Calculated properties

- (La + V)-doped rutile TiO₂ (8-f.u. cell, Ti sites substituted with 1 La and 1 V), lowest arrangement found, stress-free, space group P1, the ideal rutile cell's axes a ≤ b: PBEsol (remark: not checked against measurements; the rutile cell is partly reconstructed; the cell is polar, so this may be a frozen ferroelectric's response; undoped rutile TiO2 comes out much too soft; includes local shifts around the defects) ionic polarization from formal charges 17.6 μC/cm²
- Hf-doped SrTiO₃ perovskite (1 Hf replacing Ti per 4 f.u.), (001) film clamped to the lattice of SrRuO3, space group P1, pseudocubic axes a ≤ b: LDA (remark: not checked against measurements; functionals give different space groups; for one orientation of the dopants; the cell is polar, so this may be a frozen ferroelectric's response; omits the quantum motion that keeps real SrTiO3 non-polar; includes local shifts around the defects) ionic polarization from formal charges 8.4 μC/cm²
- a (001) superlattice of rutile TiO2 and HfO2, 1 and 1 cation planes in turn, stress-free, space group Cmm2, the ideal rutile cell's axes a ≤ b: LDA (remark: not checked against measurements; the cell is polar, so this may be a frozen ferroelectric's response; undoped rutile TiO2 comes out much too soft) ionic polarization from formal charges 19.3 μC/cm²
- RP Ba₃Ti₂O₇, stress-free, space group Fmm2, the ideal Ruddlesden-Popper cell's axes a ≤ b: r2SCAN+rVV10 (remark: not checked against measurements; functionals disagree on how polar it is; the cell is polar, so this may be a frozen ferroelectric's response) ionic polarization from formal charges 13.1 μC/cm²